DFT results

When Cu4PtO5 in No. 10 is calculated with HSE06, the calculated electronic band gap is 2.04 eV.
When CaY4S4 in C2/m is calculated with r2SCAN, the calculated electronic band gap is 0.00 eV.
We ran r2SCAN on Ni2ZnAl in P4/mmm and found that its calculated electronic band gap is 0.00 eV.
When K2SiSeS2 in No. 12 is calculated with HSE06, the calculated electronic band gap is 3.35 eV.
We ran HSE06 on K5H4Br in No. 166 and found that its calculated electronic band gap is 4.63 eV.
We ran r2SCAN+rVV10 on Sr3BiSe4 in No. 139 and found that its calculated electronic band gap is 0.00 eV.
When Li4InBr5 in No. 156 is calculated with HSE06, the calculated electronic band gap is 2.15 eV.
When Na3NiPd3O8 in No. 12 is calculated with HSE06, the calculated electronic band gap is 1.81 eV.
When Tl2PtTe3O12 in No. 166 is calculated with HSE06, the calculated electronic band gap is 3.04 eV.
We ran HSE06 on lead hexafluorozirconate (PbZrF6) in No. 225 and found that its calculated electronic band gap is 6.93 eV.
When Mg2VN3 in No. 36 is calculated with HSE06, the calculated electronic band gap is 3.06 eV.
When AgZn2Te3 in No. 9 is calculated with r2SCAN+rVV10, the calculated electronic band gap is 0.00 eV.
When YbP2N4 in No. 9 is calculated with HSE06, the calculated electronic band gap is 2.93 eV.
We ran HSE06 on EuMgSi2O6 in No. 15 and found that its calculated electronic band gap is 2.89 eV.
We ran HSE06 on Sr2Bi2O5 in Ima2 and found that its calculated electronic band gap is 2.68 eV.
When Na3Eu2(BO3)3 in No. 38 is calculated with HSE06, the calculated electronic band gap is 3.06 eV.
We ran HSE06 on Tl2B4O7 in P-1 and found that its calculated electronic band gap is 4.20 eV.
When KRhVS3 in P21/m is calculated with HSE06, the calculated electronic band gap is 1.03 eV.
We ran HSE06 on BaPaPO2 in No. 99 and found that its calculated electronic band gap is 1.99 eV.
We ran r2SCAN on AgIn2Sn in No. 164 and found that its calculated electronic band gap is 0.00 eV.
We ran HSE06 on BaAuScSe3 in No. 11 and found that its calculated electronic band gap is 0.90 eV.
When LiMnVO4 in No. 63 is calculated with GW (G0W0 from r2SCAN), the calculated electronic band gap is 3.34 eV.
When Cd2GeTe4 in I-4 is calculated with HSE06, the calculated electronic band gap is 1.29 eV.
When BaPd4SnAs2 in P4/mmm is calculated with HSE06, the calculated electronic band gap is 0.00 eV.